unsupported 7-cation-layer ZrO₂ (100) slab cleaved from the antipolar Pbca phase, indexed on a 10.1 × 5.3 × 5.1 Å cell, bare | r2SCAN+rVV10 (remark: not checked against measurements) | surface stress along the 5.08 Å cell edge (tensile positive): 0.69 N/m | τ_⊥ (surface stress normal to the 5.08 Å cell edge, tension positive): 3.72 N/m | shear surface stress along the 5.08 Å cell edge (absolute value): 3.23 N/m